r2SCAN molecular dynamics predicts that the recoil ejection of HF from the surface of α-cristobalite SiO$_2$(101) (4.9 single Si–OH per nm²) modified with HF at 3.7 nm⁻² (kick to the intact HF along the outward normal, no covalent anchoring, F sitting 0.45 Å lower than the highest atom, cell area 1.63 nm², 0 K) (remark: not checked against measurements; may be off, as the trajectory didn't conserve energy well) has an estimated outward kinetic energy of the ejected FH(OH$_2$) after a recoil of 1.359 eV of 0.02 eV.